compound, space group, theory, electron density-of-states effective mass [mₑ], NC (300 K) [cm⁻³], energy distance from the lowest conduction band to the next [eV], mh [mₑ], valence band DOS mass [mₑ], 300 K effective density of valence-band states NV [cm⁻³]
ScLiSeS, #160, r²SCAN, 1.7, 5.4e+19, 1.70, 0.62, 1.6, 5e+19
Hg3Se2Cl2, #199, r2SCAN+rVV10, 0.31, 4.3e+18, 0.59, 2.0, 8.5, 6.2e+20